formula  space group  functional  remark  formation energy from the elements [eV/atom]  measured
Al<sub>6</sub>As<sub>5</sub>Sb  P-4m2  DFT (LDA)  -  -0.43  -
AgCuHgPbTe<sub>4</sub>  I-4  PET-OMat-S (machine-learned potential)  -  -0.12  -
Hf2PdIn  P4/mmm  rSCAN  -  -0.41  -
MgCd<sub>2</sub>ZnTe<sub>4</sub>  R3m  hybrid DFT (HSE06)  -  -0.70  -
Sb2TlO4F  C2/m  DFT (r2SCAN)  -  -1.27  -
SrPdAl<sub>3</sub>  I4mm  r2SCAN-L  -  -0.55  -
InGaB2N4  I-42m  r2SCAN+D3(BJ)  -  -0.36  -
NbSe2IBr  P-1  rVV10  -  -0.82  -
carbon diselenide  Pa-3  DFT (LDA)  -  0.88  -
V2TaIr  P42/mmc  hybrid DFT (HSE06)  -  -0.53  -
Ti₆TaMoGe₄  C2/m  r2SCAN+SOC  doubtful: it includes the strain energy of another functional's geometry  -0.52  -
HfZrSb  C2/c  DFT (r2SCAN)  -  -0.63  -
Ta<sub>2</sub>W<sub>3</sub>Ge  R-3m  DFT-PBEsol  -  -0.04  -
Ba<sub>2</sub>BiSbO<sub>2</sub>Te<sub>3</sub>  Cm  DFT-PBEsol  -  -1.41  -
CaGa<sub>2</sub>SiPN<sub>3</sub>  Cm  DFT-PBEsol  -  -0.66  -
Sr<sub>3</sub>Ga<sub>2</sub>SnSi  Imm2  DFT (r2SCAN)  -  -0.64  -
Ag<sub>2</sub>AlGaS<sub>3</sub>Te  P1  DFT (r2SCAN)  -  -0.67  -
Cd<sub>2</sub>ZnSeSTe  C2  WC  doubtful: it includes the strain energy of another functional's geometry  -0.52  -
Cu<sub>2</sub>Si  R-3m  DFT (r2SCAN)  -  0.04  -
dibarium silicate  I4/mmm  PBEsol+D3  -  -3.09  Ba2SiO4 (Pnma): formation enthalpy -2287.8 kJ/mol (298 K)
CaNi  P6<sub>3</sub>/mmc  DFT (r2SCAN)  -  -0.01  -
Fe<sub>3</sub>PtCo<sub>2</sub>  Cmmm  MACE-MPA-0 (machine-learned potential)  doubtful: it relaxed to a cell whose proportions differ from the given one's by over 8%  -0.06  -
Cs<sub>2</sub>BaMnBr<sub>6</sub>  P-3m1  DFT (LDA)  doubtful: it includes the strain energy of another functional's geometry  -1.97  -
W3S2Se4  P3m1  rVV10  -  -0.35  -
In<sub>2</sub>SnSe<sub>4</sub>  C2/m  BLYP  -  -0.45  -
GaAlN2  R3m  DFT (r2SCAN)  -  -1.17  -
Sc2S3  P-3m1  RPA@r2SCAN  -  -2.17  Sc2S3 (Fddd): formation enthalpy -1171.5 kJ/mol (298 K)
InScMo<sub>2</sub>O<sub>8</sub>  P-3m1  SCAN  -  -2.40  -
Hg2Zn3S2Te3  R3m  hybrid DFT (HSE06)  -  -0.48  -
BaSrCaWO<sub>6</sub>  I-4  DFT (r2SCAN)  -  -3.08  -
lead disulfide  Pbcn  MACE-MPA-0 (machine-learned potential)  doubtful  -0.26  -
Bi<sub>2</sub>GeS  I-42d  DFT (LDA)  doubtful: it relaxed to a cell whose proportions differ from the given one's by over 8%  0.25  -